alpha-B (-2.4% biaxial strain in the (10-10) plane, other dimensions held) was studied in PBEsol+D3(BJ), where its average electron effective mass equals 1.20 m_e. Measurements on unstrained B (β-rhombohedral, R-3m) find an electron mass of 4.5 m_e. InAlN2 (space group R3m) was studied in PBE, where its average electron effective mass equals 0.14 m_e. zincblende CdTe (space group F-43m) (-1% uniaxial strain along [111]) was studied in PBE, where its average electron effective mass equals 0.06 m_e. Measurements on unstrained CdTe (zincblende, F-43m) find an electron mass of 0.11 m_e (300 K). Al4As3Sb (space group I-42m) was studied in PBEsol, where its average electron effective mass equals 0.18 m_e. CaF2 (space group Fm-3m) (at 20 GPa) was studied in GLLB-SC, where its average electron effective mass equals 0.62 m_e. ScAlN2 (space group P4/mmm) (-1.5% uniaxial strain along [110], other dimensions held) was studied in PBE, where its average electron effective mass equals 0.22 m_e. Within GLLB-SC, rutile SnO2 (at 1.5 GPa) is found to have an average electron effective mass of 0.25 m_e. Measurements on SnO2 (P42/mnm) at ambient pressure find an electron mass of 0.3 m_e (density-of-states). wurtzite ZnO (space group P6_3mc) (at 5 GPa) was studied in r²SCAN, where its average electron effective mass equals 0.19 m_e. Measurements on ZnO (wurtzite, P63mc) at ambient pressure find an electron mass of 0.24 m_e. defect chalcopyrite ZnGa2Te4 (space group I-4) was studied in PBE+D4, where its average electron effective mass equals 0.20 m_e. Within PBE+D3, 2H-SnS2 (space group P-3m1) (-0.5% biaxial strain in the (0001) plane) is found to have an average electron effective mass of 0.43 m_e. Within LDA, hexagonal La2O2S (space group P-3m1) (+1.6% biaxial strain in the (0001) plane) is found to have an average electron effective mass of 0.97 m_e. Within LDA, NaInSe2 (space group R-3m) is found to have an average electron effective mass of 0.32 m_e. Within LDA, 3C-SiC (space group F-43m) (+0.8% uniaxial strain along [110]) (remark: doubtful: differences from other cells or methods may come from unequal k-meshes, smearings or other settings) is found to have an average electron effective mass of 0.30 m_e. Experimentally, unstrained SiC (3C, F-43m) has an electron mass of 0.32 m_e (conductivity). Within PBEsol, O3-NaScO2 (space group R-3m) is found to have an average electron effective mass of 1.11 m_e. GeSiC2 (space group P-6m2) (-3% uniaxial strain along [1-100], other dimensions held) was studied in r2SCAN+D3(BJ), where its average electron effective mass equals 0.47 m_e. Within GLLB-SC, zincblende AlSb (+1.5% uniaxial strain along [111]) is found to have an average electron effective mass of 0.38 m_e. In experiments on unstrained AlSb (zincblende, F-43m), the electron mass is 0.39 m_e (X minimum). Cu3AlRh2O6 (space group C2/m) was studied in PBEsol, where its average electron effective mass equals 0.84 m_e. TiSi3C4 (space group P-4m2) was studied in PBEsol, where its average electron effective mass equals 0.37 m_e. LiNbO2 (space group P63/mmc) (at 4 GPa) was studied in PBEsol, where its average electron effective mass equals 1.65 m_e. half-Heusler TiNiSn was studied in LAK, where its average electron effective mass equals 0.81 m_e. Measurements on it find an electron mass of 1.9 m_e (half-Heusler, polycrystal, 1.3e+19 carriers per cm³, 298 K, density-of-states, derived from Seebeck coefficient and carrier density, minor Ti6Sn5 and Sn phases, Seebeck and Hall). Within r²SCAN, AlBP2 (space group P3m1) (-1% biaxial strain in the (11-20) plane) is found to have an average electron effective mass of 0.29 m_e. Na2LiF3 (space group Immm) was studied in PBEsol, where its average electron effective mass equals 0.62 m_e. InAlPAs (space group Pmm2) (-0.5% biaxial strain in the (001) plane) was studied in PBEsol (remark: doubtful), where its average electron effective mass equals 0.10 m_e. LiPN2 (space group I-42d) was studied in PBEsol+D3, where its average electron effective mass equals 0.44 m_e. Within PBEsol, CsYTe2 (space group R-3m) is found to have an average electron effective mass of 0.42 m_e. Within r²SCAN, BaCO3 (space group R3m) is found to have an average electron effective mass of 0.99 m_e. InB3N4 (space group P-43m) (-0.75% biaxial strain in the (001) plane) was studied in r²SCAN, where its average electron effective mass equals 0.84 m_e. Within LDA, HgCd2S3 (space group P3m1) (remark: doubtful: the gap is so narrow that the bands may be inverted) is found to have an average electron effective mass of 0.04 m_e. cubic BN was studied in PBEsol, where its average electron effective mass equals 0.38 m_e. wurtzite AlN (space group P6_3mc) (at 3 GPa) was studied in PBE, where its average electron effective mass equals 0.30 m_e. Within MS2, zincblende BP is found to have an average electron effective mass of 0.32 m_e. Experiment gives it an electron mass of 0.67 m_e (zincblende, 300 K). GeC (space group R-3m) was studied in PBEsol, where its average electron effective mass equals 0.29 m_e.